Computed values

Compound  Space group  System  Theory  Result
AlGaY2N4  Imma, no. 74  Imma ordered phase, 46% dissimilar pairs  DFT (PBEsol)  theoretical density 5.939 g/cc; ⟨dNN⟩ 2.211 Å; length of lattice vector a 6.359 Å; b-axis length 6.415 Å; c lattice constant 9.062 Å
Li2VInO4  P2/m  -  DFT (PBE)  theoretical density 4.924 g/cc; ⟨dNN⟩ 2.112 Å; length of lattice vector a 5.359 Å; b-axis length 3.028 Å; c lattice constant 5.458 Å; lattice angle β of the conventional cell 111.9 °